Simulation summary

Task: estimate the r2SCAN ΔSCF on HSE06 geometries result for an As atom (bonded to 1 Al at 2.41 Å, 2 Ga at 2.51 to 2.52 Å and 1 As at 2.51 Å; 2.5 Å from the defect's centre; 1.1 Å into the GaAs from the interface) at an As dangling bond (backed by two Ga) (charge +1; 0.8 Å into the GaAs from the interface) in a stack of Al2O3 on As-terminated GaAs(001) (remark: atoms' shifts narrowly missed their lab check; one small model of the interface).
Answer: shift in the arsenic 3d core-electron binding energy from its mean inside the pristine GaAs 0.70 eV

Q: What does PBEsol ΔSCF on r2SCAN geometries give for Hᵢ–Zn_Ga in CuAu-type In₀.₅Ga₀.₅As (In and Ga in alternate (001) planes (the real alloy is mostly random), charge 0, atom: As with 1 H at 1.52 Å, 1 Ga at 2.46 Å and 2 In at 2.64 Å, 1.5 Å from the defect) (remark: such values missed their lab check; one k-point can split like atoms by about 0.3 eV)?
A: The As 3d XPS chemical shift relative to the defect-free host is 0.42 eV.

Q: What does PBEsol ΔSCF on r2SCAN geometries give for As on Ga's site next to O on As's site in zinc-blende GaAs (F-43m) (charge -1, atom: As with 3 As at 2.50 to 3.03 Å, 1 Ga at 2.67 Å and 1 O at 2.75 Å, part of the defect) (remark: such values missed their lab check; one k-point can split like atoms by about 0.3 eV; less sure, as charge may have moved towards the hole)?
A: The As 3d XPS chemical shift relative to the defect-free host is 0.11 eV.

Task: estimate the r2SCAN ΔSCF result for Be_C–As_C in diamond (C) (charge -1, atom: As with 3 C at 1.79 Å and 1 Be at 1.81 Å, part of the defect) (remark: such values missed their lab check; one k-point can split like atoms by about 0.3 eV).
Answer: ΔE_B(As 3d) relative to As_C (q = +1) -3.60 eV, initial-state term of ΔE_B(As 3d) (reference: As on the C site, defect charge +1) -3.62 eV and final-state contribution to the As 3d core-level shift relative to As on the C site in charge state +1 0.02 eV

Q: What does PBEsol ΔSCF on r2SCAN geometries give for As_Te–As_Te in CdTe (charge +2, atom: As with 1 As at 2.45 Å, 2 Cd at 2.63 to 2.86 Å and 1 Te at 2.71 Å, part of the defect) (remark: such values missed their lab check; less sure, as charge may have moved towards the hole)?
A: The ΔE_B(As 3d) relative to As_Te (q = -1) is 1.94 eV.

Task: estimate the r2SCAN ΔSCF result for Li_Ga–As_N in GaN (charge 0, atom: As with 3 Ga at 2.34 to 2.35 Å, 1 Li at 2.39 Å and 3 N at 2.82 to 2.89 Å, part of the defect) (remark: such values missed their lab check; HSE06 may give another structure; less sure, as charge may have moved towards the hole).
Answer: ΔE_B(As 3d) relative to As_Ga (q = +2) -4.37 eV and final-state contribution to the As 3d core-level shift relative to As on the Ga site in charge state +2 -0.65 eV

Q: What does HSE06 ΔSCF on r2SCAN geometries give for Ga_Ge–As_Ge in argutite (GeO₂) (charge 0, atom: As with 6 O at 1.80 to 1.87 Å, part of the defect) (remark: such values missed their lab check)?
A: The ΔE_B(As 3d) relative to As_Ge (q = +1) is -0.46 eV.